{"formula": "InGaZnO4 in a low-density amorphous state at 4.75 g/cm³", "case": "O atom (neighbours Ga at 1.89 Å (which has 4 O), In at 2.10 Å (5 O), In at 2.11 Å (4 O); 3.02 Å from the defect) at an O vacancy (charge +1; the missing O was bonded to 1 In and 2 Ga; nearest metals In at 1.8 Å, Ga at 1.8 Å, Ga at 2.8 Å, Ga at 3.2 Å and Zn at 3.6 Å)", "xc": "HSE06 on r2SCAN geometries", "remark": "a learned potential made the glass; this form is never the stable one in HSE06", "net s spin on the atom (in its PAW sphere) [electrons]": 0.010, "net p spin on the atom (in its PAW sphere) [electrons]": 0.053}
{"formula": "amorphous Ga2O3", "case": "Ga atom (neighbours O at 1.85, 1.88 and 1.89 Å; H at 2.06 Å; nearest metal Ga at 2.71 Å; 1.79 Å from the defect) with the most spin in its sphere at an O vacancy holding one H (charge 0; as H on metal; the missing O was bonded to 3 Ga; nearest metals Ga at 1.6 Å, Ga at 1.8 Å, Ga at 2.0 Å, Ga at 3.2 Å and Ga at 3.4 Å)", "xc": "DFT (r2SCAN)", "remark": "a learned potential made the glass; this form is never the stable one in HSE06", "net s spin on the atom (in its PAW sphere) [electrons]": 0.063, "net p spin on the atom (in its PAW sphere) [electrons]": 0.061, "net d spin on the atom (in its PAW sphere) [electrons]": 0.010}
{"formula": "amorphous Ga-Zn oxide (Ga:Zn = 1:1)", "case": "O atom (neighbours Ga at 1.86 Å (which has 4 O), Ga at 1.88 Å (4 O), Ga at 1.92 Å (3 O); 3.09 Å from the defect) at an O vacancy (charge +1; the missing O was bonded to 2 Ga and 1 Zn; nearest metals Ga at 1.8 Å, Zn at 2.2 Å, Ga at 2.9 Å, Zn at 2.9 Å and Ga at 3.2 Å)", "xc": "DFT (r2SCAN)", "remark": "a learned potential made the glass; this form is never the stable one in HSE06", "net s spin on the atom (in its PAW sphere) [electrons]": 0.006, "net p spin on the atom (in its PAW sphere) [electrons]": 0.035}
{"formula": "In-Zn-O in the amorphous phase (In:Zn at. ratio 2:1)", "case": "In atom (neighbours O at 2.04, 2.12, 2.18, 2.25, 2.26 and 2.60 Å; nearest metal In at 3.14 Å; 5.74 Å from the defect) at an O vacancy (charge +1; the missing O was bonded to 1 In and 3 Zn; nearest metals Zn at 1.9 Å, Zn at 2.4 Å, In at 2.4 Å, Zn at 2.5 Å and In at 3.3 Å)", "xc": "HSE06 on r2SCAN geometries", "remark": "a learned potential made the glass; this form is never the stable one in HSE06", "net s spin on the atom (in its PAW sphere) [electrons]": 0.002, "net p spin on the atom (in its PAW sphere) [electrons]": 0.001, "net d spin on the atom (in its PAW sphere) [electrons]": 0.001}
{"formula": "amorphous multicomponent oxide with In, Ga and Zn cations in a mole ratio of 1:2:1", "case": "Zn atom (neighbours O at 1.95, 1.95, 2.13 and 2.28 Å; nearest metal Zn at 2.93 Å; 2.0 Å from the defect) at an O vacancy (charge +1; the missing O was bonded to 1 In, 1 Ga and 1 Zn; nearest metals In at 1.9 Å, Zn at 2.0 Å, Ga at 2.7 Å, Zn at 3.4 Å and Ga at 3.5 Å)", "xc": "HSE06 on r2SCAN geometries", "remark": "a learned potential made the glass; it may ionize in a larger cell; this form is never the stable one in HSE06", "net s spin on the atom (in its PAW sphere) [electrons]": 0.033, "net p spin on the atom (in its PAW sphere) [electrons]": 0.024, "net d spin on the atom (in its PAW sphere) [electrons]": 0.003}